Simulation summary

| Compound | Symmetry | Method | Plasma frequency [eV] | Rms Fermi velocity [×10⁵ m/s] | Resistivity times mean free path [×10⁻¹⁶ Ω m²] | Lowest plasma frequency [eV] | Highest plasma frequency [eV] | Resistivity times mean free path along best axis [×10⁻¹⁶ Ω m²] |
|---|---|---|---|---|---|---|---|---|
| HfCuZn4 | P4/mmm | r²SCAN | 6.15 | 7.89 | 10.8 | 4.41 | 6.85 | 8.64 |
| BaPt2SnSb | P21/m | r²SCAN | 4.47 | 6.37 | 16.7 | 3.70 | 4.84 | 13.9 |
| Sc4MgIr2Ga | R-3m | r²SCAN | 2.97 | 3.43 | 20.4 | 2.49 | 3.19 | 18.3 |
| Sr2Pd4Sb3 | Cmce | r²SCAN | 3.14 | 4.82 | 26.9 | 3.07 | 3.27 | 25.2 |